clean (100) surface of TiN, Si atom (in C3H9Si; bonded to 3 C, and to N of the surface) of the adsorbed product of the step SiMe3(NHSiMe3) → SiMe3* + NHSiMe3*, coverage 0.86 × 10¹⁴ cm⁻² / RPBE ΔSCF on r2SCAN+rVV10 geometries (remark: not checked against measurements; the program warned about the relaxation's electronic state; the product may have lower forms; the hole is probably overscreened in this small cell) / core-level Si 2p3/2 binding-energy shift (relative to Si bonded to N and 3 C in gaseous SiMe3(NHSiMe3), after adding the adsorbate-free surface's work function): -1.59 eV
Al(C2H5)3 adsorbed on Al-terminated γ-TiAl(110) precovered with 6.6 C2H5 per nm², supercell area of 1.37 nm² / rev-vdW-DF2 (remark: the surface itself rearranges; an adsorbed state may be short-lived; may include a further rebuilding of the surface) / net Bader charge on the adsorbate: 0.00 e / work function change on adsorption: 0.14 eV / highest harmonic wavenumber of the adsorbate: 2989 cm-1
wurtzite gallium mononitride (P6$_3$mc), gallium-site boron, charge +1, C3v symmetry, local vibrational mode: the 5th highest of 6, in a phonon gap / DFT-r2SCAN / share of the mode's kinetic energy (on the defect's B): 0.30 / share of the mode's kinetic energy (on an N 1.53 Å from the defect's B, the higher in share of 2 such): 0.17 / share of the mode's kinetic energy (on an N 1.54 Å from the defect's B): 0.17 / share of the mode's kinetic energy (on an N 1.53 Å from the defect's B, the lower in share of 2 such): 0.16 / angle of the motion from the c axis (for the defect's B): 3 degrees
zirconium(IV) silicate (I4$_1$/amd), zirconium-site lanthanum, charge +1, spin 1, about C1 symmetry, nucleus: O with 1 Si at 1.66 Å and 2 Zr at 2.23 to 2.29 Å, 5.67 Å from the atom with the most spin / r2SCAN on HSE06 geometries (remark: the defect's images may have set the spin's place; in a test radical the isotropic part was over 25% off the all-electron value) / isotropic ¹⁷O hyperfine coupling a: -24.8 MHz / axial ¹⁷O hyperfine coupling b (A∥ = a + 2b): -24.0 MHz